Simulation summary

* HfAl$_{2}$F$_{8}$ (C2/m, #12), under biaxial strain of +2% in the (010) plane, other dimensions fixed: DFT (r2SCAN) hole mass (harmonic mean over directions) 2.111 m_e, energy relative to the unstrained cell 4.619 meV/atom, mean in-plane stress, positive in tension 3.350 GPa
* wurtzite AlAs (P6$_{3}$mc, #186), uniaxial strain ∥ [0001]: +2%: DFT-PBEsol hole mass (harmonic mean over directions) 0.268 m_e, energy relative to the unstrained cell 3.673 meV/atom, uniaxial stress, positive in tension 2.605 GPa
* C$_{4}$H$_{9}$NO$_{4}$Se (Pc, #7), at p = 1.5 GPa: r2SCAN+D3(BJ)-ATM hole mass (harmonic mean over directions) 1.814 m_e
* Sc$_{2}$AlGaN$_{4}$ (Pm, #6), at p = 20 GPa: DFT (r2SCAN) hole mass (harmonic mean over directions) 0.445 m_e
* BaSF$_{6}$ (C2, #5): DFT-PBEsol hole mass (harmonic mean over directions) 4.168 m_e, median energy of the optical transitions 10.41 eV
* LiFeBr$_{2}$I$_{2}$ (C2, #5): r2SCAN+rVV10 (remark: doubtful) hole mass (harmonic mean over directions) 2.953 m_e
* Ga$_{2}$ScAlO$_{6}$ (C2/m, #12): vdW-DF2 hole mass (harmonic mean over directions) 1.185 m_e
* paraelectric BaAl$_{2}$O$_{4}$, uniaxial strain ∥ [0001]: +2.4%, transverse dimensions constant: DFT (r2SCAN) (remark: doubtful) hole mass (harmonic mean over directions) 2.080 m_e
* Ca$_{3}$Ga$_{2}$O$_{6}$ (R$\bar{3}$c, #167): DFT (r2SCAN) (remark: doubtful) hole mass (harmonic mean over directions) 4.143 m_e
* ordered In$_{0.25}$Al$_{0.75}$P (P$\bar{4}$m2, #115): PBEsol+D3 hole mass (harmonic mean over directions) 0.307 m_e
* Cs$_{5}$AuO$_{2}$Se (P4/mmm, #123), at the lattice parameters of Cs$_{5}$AuO$_{2}$Te: DFT-PBEsol (remark: doubtful) hole mass (harmonic mean over directions) 1.750 m_e
* Na$_{2}$TlPS$_{4}$ (I$\bar{4}$2m, #121): DFT (LDA) (remark: doubtful) hole mass (harmonic mean over directions) 0.670 m_e
* B3 BeSe, (111) plane strained biaxially by -1%: DFT-PBEsol hole mass (harmonic mean over directions) 0.353 m_e, energy relative to the unstrained cell 2.136 meV/atom, mean in-plane stress, positive in tension -1.966 GPa
* LaTaN$_{2}$O (Fmmm, #69), (001) plane strained biaxially by +1.5%: DFT-PBEsol hole mass (harmonic mean over directions) 0.300 m_e, energy relative to the unstrained cell 7.244 meV/atom, mean in-plane stress, positive in tension 6.046 GPa
* MgGa$_{2}$SnN$_{4}$ (Pmm2, #25): DFT-PBEsol hole mass (harmonic mean over directions) 0.234 m_e
* Li$_{2}$AgAsI$_{6}$ (R$\bar{3}$, #148), at p = 6 GPa: DFT (r2SCAN) hole mass (harmonic mean over directions) 0.472 m_e
* RbBaTeF (P4/nmm, #129): LMBJ (remark: doubtful) hole mass (harmonic mean over directions) 1.562 m_e
* CaIn$_{2}$SiO$_{6}$ (Cc, #9), at p = 4 GPa: DFT (r2SCAN) (remark: doubtful) hole mass (harmonic mean over directions) 2.259 m_e
* Ag$_{2}$GeS$_{3}$ (Cc, #9), (001) plane strained biaxially by +1.5%: DFT (LDA) hole mass (harmonic mean over directions) 0.219 m_e
* ordered Cs$_{1.5}$Rb$_{0.5}$Se (Ibam, #72): DFT (r2SCAN) (remark: doubtful) hole mass (harmonic mean over directions) 2.641 m_e
* C18H10Cl2O2S2 (P-1), -3.6% uniaxial strain along [100]: DFT (LDA) hole mass (harmonic mean over directions) 6.894 m_e
* NaAgTlPO$_{4}$ (I$\bar{4}$, #82), at the lattice parameters of KNaTlPO$_{4}$: DFT-PBEsol hole mass (harmonic mean over directions) 2.161 m_e
* CSe$_{2}$ (Pbcn, #60), at p = 6 GPa: r2SCAN+D3(BJ) (remark: doubtful) hole mass (harmonic mean over directions) 0.379 m_e
* SrSnSb$_{2}$O$_{8}$ (C2/m, #12): DFT-PBEsol (remark: doubtful) hole mass (harmonic mean over directions) 2.690 m_e
* chalcopyrite AgAlTe$_{2}$, (100) plane strained biaxially by +3%: mBJ hole mass (harmonic mean over directions) 0.405 m_e
* Cu2AlGaSe4 (I-4): PBEsol+SOC hole mass (harmonic mean over directions) 0.189 m_e
* C$_{4}$H$_{12}$Br$_{6}$O$_{4}$Ta$_{2}$ (P$\bar{1}$, #2), at p = 1.5 GPa: TASK (remark: doubtful) hole mass (harmonic mean over directions) 3.681 m_e
* Ca$_{3}$MgW$_{4}$O$_{16}$ (C2, #5): DFT (r2SCAN) (remark: doubtful) hole mass (harmonic mean over directions) 2.687 m_e
* LaSH (P$\bar{6}$m2, #187), at p = 6 GPa: PBEsol+D3(BJ) hole mass (harmonic mean over directions) 0.380 m_e
* C$_{4}$H$_{12}$Br$_{4}$FeAs (F$\bar{4}$3m, #216), +4.5% shear, axes [001] and [110]: rVV10 hole mass (harmonic mean over directions) 1.032 m_e, largest spin moment on one atom 3.671 μB, energy relative to the unstrained cell 0.525 meV/atom, shear stress 0.249 GPa
* Cs2TlAlCl6 (Fm-3m): TASK hole mass (harmonic mean over directions) 1.505 m_e
* Cd6MgZnS6Se2 (Fmm2), +2.4% biaxial strain in the (010) plane: DFT-PBEsol hole mass (harmonic mean over directions) 0.299 m_e, energy relative to the unstrained cell 7.587 meV/atom, mean in-plane stress, positive in tension 2.189 GPa